First-principles data

Task: estimate the r²SCAN result for zinc replacing aluminum in Al2 Cu1 Ga1 Hf3 Rh2 in No. 8 (substituted fraction x = 1/6).
Answer: lattice constant a 7.220 Å, lattice constant b 12.43 Å, lattice constant c 3.293 Å, mean distance from the doped site to its 4 nearest neighbours 2.577 Å and change in volume per atom -0.296 %

Q: What does PBEsol+D3(BJ) give for tin replacing gallium (site 5 of 5) in Al1 As1 Ga5 Sb5 in No. 6 (substituted fraction x = 1/20) (remark: doubtful: it includes the strain energy of another functional's geometry)?
A: The substitution energy is 0.6 eV.